isolated slab with 6 metal-atom layers built from bulk antipolar Pbca Hf0.5Zr0.5O2 in the (001) orientation, indexed on a 10.0 × 5.2 × 5.1 Å cell, Hf and Zr in alternate planes, bare, doped with 2 N for O and 1 O vacancy per 53 Å² cell, dopants in the outermost cation layer by PBEsol on r2SCAN+rVV10 geometries (remark: the same calculation in r2SCAN+rVV10 missed its lab check; includes a lasting rearrangement of the host; the doped film is only metastable with the dopants in the middle; includes a lasting rearrangement of the host with the dopants in the middle; includes a rearrangement of a face with the dopants in the middle) → segregation energy from the film's middle (negative if favorable) -0.472 eV per N
vacuum-separated ZrO2 (101) slab containing 6 cation planes and constructed from the tetragonal structure (space group P42/nmc), indexed on a 3.6 × 3.6 × 5.2 Å cell, with 2 H2O taken up on each face, doped with 2 N for O and 1 O vacancy per 45 Å² cell, dopants in the second cation layer by r2SCAN+rVV10 (remark: this method missed its lab check; includes a lasting rearrangement of the host) → segregation energy from the film's middle (negative if favorable) -0.371 eV per N